DFT results

formula; system; theory; magnetic moment within the AlF's atomic spheres (at 592.42 fs) [μB]; magnetic moment within the AlF's atomic spheres (at 621.84 fs) [μB]
initially bare Al(110), then modified (added F: 8.9 per nm²); recoil ejection of AlF from the surface, kick along the outward normal to the group AlF as a whole with ligands that it shared with its neighbours, which has 7 Al-Al and 1 F-Al bonds to the surface and whose Al lies 4.31 Å below the highest atom, 0.90 nm² cell at 0 K, one trajectory after a recoil of 6.032 eV; r²SCAN molecular dynamics; 0.00; 0.00